- CaMgTl2BrCl5 (P1, #1), at 2 GPa: LDA V/N 24 A^3/atom
- BrCl (Cmcm, #63), -0.5% biaxial strain in the (100) plane: r2SCAN+D3(BJ) (remark: doubtful: it relaxed to a cell whose proportions differ from the given one's by over 8%) V/N 29 A^3/atom